{"formula": "CrAlO2Cl2", "sg": "Pmm2", "case": "+1.5% uniaxial strain along [010]", "xc": "LDA+U", "calculated energy band gap [eV]": 1.9}
{"formula": "NbMoS2Se2", "sg": "P3m1, no. 156", "xc": "PBE+D3(BJ)", "ΔE_f [eV per atom]": -0.9}
{"formula": "Cd6SeTe5", "sg": "P-3m1", "xc": "PBEsol", "ΔE_f [eV per atom]": -0.3}
{"formula": "ordered W0.75Mo0.25O3", "sg": "Pmm2, no. 25", "xc": "HSE06@PBE", "calculated lowest direct bandgap [eV]": 1.977}
{"formula": "Zr4Ti2NbN7", "sg": "R-3m, no. 166", "case": "(0001) biaxial strain, ε = +1%", "xc": "PBE", "N(E) within ~0.4 eV of E_F [states/eV per atom]": 0.405, "strain-induced change in total energy [meV atom⁻¹]": 2.797, "mean biaxial stress (tension positive) [GPa]": 4.024}
{"formula": "InAl2P3", "sg": "Pmm2, no. 25", "case": "under uniaxial strain of +3% in the [010] direction", "xc": "PBEsol", "calculated energy band gap [eV]": 1.3}
{"formula": "ordered PbTe0.5S0.5", "sg": "R-3m, no. 166", "case": "+2% [11-20] uniaxial strain, lateral dimensions fixed", "xc": "PBEsol", "strain-induced change in total energy [meV atom⁻¹]": 2.921, "σ (uniaxial, tension positive) [GPa]": 1.684}
{"formula": "Ga2Al3P2As3", "sg": "Cm, no. 8", "case": "(001) biaxial strain, ε = +3.6%", "xc": "PET-OMat-S (machine-learned potential)", "strain-induced change in total energy [meV atom⁻¹]": 20.66, "mean biaxial stress (tension positive) [GPa]": 3.955}
{"formula": "Na3ClI2", "sg": "P-3m1, no. 164", "case": "(0001) biaxial strain, ε = +3%", "xc": "LDA", "volume [Å³ per atom]": 28}
{"formula": "CuCo2BiO4", "sg": "C2/m, no. 12", "xc": "r2SCAN", "volume [Å³ per atom]": 11}
{"formula": "HfTaMoC3", "sg": "P-3m1, no. 164", "case": "P-3m1 chemical order, 0% hetero-pairs", "xc": "r2SCAN", "ΔE_f [eV per atom]": -0.6}
{"formula": "CaCdPF", "sg": "P4/nmm, no. 129", "xc": "WC", "c33 [GPa]": 89.00, "c44 [GPa]": 26.48, "Poisson's ratio from the Hill-averaged bulk and shear moduli": 0.300, "longitudinal wave speed c_L in a polycrystal [km/s]": 4.741, "polycrystalline shear wave velocity [km/s]": 2.533, "Debye characteristic temperature from elastic data [K]": 322.7}